DFT results

Within SCAN, Ir₂VNbO₈ [Immm] (remark: doubtful: it includes the strain energy of another functional's geometry) is found to have a formation energy of -1.89 eV per atom.

NiV [Cmmm] was studied in DFT (LDA), where its formation energy equals -0.15 eV per atom.

Within DFT-PBEsol, InAu₂Ni [P4/mmm] is found to have a formation energy of -0.09 eV per atom.

Pt₂TaSeS₄Te [Cm] was studied in HSE06+D3(BJ), where its formation energy equals -0.59 eV per atom.

Within PET-OMAD-S (machine-learned potential), Pb2HgZnTe4 [Pmm2] (remark: doubtful: it relaxed to a cell whose proportions differ from the given one's by over 8%) is found to have a formation energy of -0.14 eV per atom.

Within r2SCAN+SOC, LiAgGa2Se3Te [P1] (remark: doubtful: it includes the strain energy of another functional's geometry) is found to have a formation energy of -0.73 eV per atom.

Within RPA@r2SCAN, Ti₃SeS₅ [P31m] is found to have a formation energy of -1.45 eV per atom.

Nb2CuGe [P4/mmm] was studied in DFT-r2SCAN, where its formation energy equals -0.18 eV per atom.

Within r2SCAN+rVV10+SOC, Ti3Pt2PdGa2Al [Amm2] (remark: doubtful: it includes the strain energy of another functional's geometry) is found to have a formation energy of -0.84 eV per atom.

Ga₂InSc₂N₅ [C2/m] was studied in DFT-HSE06, where its formation energy equals -0.76 eV per atom.

Al₅P₄As [Imm2] was studied in DFT (LDA), where its formation energy equals -0.58 eV per atom.

PbSi₂CGe₂ [P3m1] was studied in mBEEF, where its formation energy equals 0.37 eV per atom.

YNi2Ga2C [P4/mmm] was studied in SCAN+rVV10 (remark: doubtful: it includes the strain energy of another functional's geometry), where its formation energy equals -0.38 eV per atom.

Within PET-OMat-S (machine-learned potential), RuTa [Pnma] is found to have a formation energy of -0.26 eV per atom.

Within DFT (LDA), In₂YKI₃Cl₃ [P1] (remark: doubtful: it relaxed to a cell whose proportions differ from the given one's by over 8%) is found to have a formation energy of -1.54 eV per atom.

Within PET-OMAD-S (machine-learned potential), Sn3Si2 [R3m] is found to have a formation energy of 0.12 eV per atom.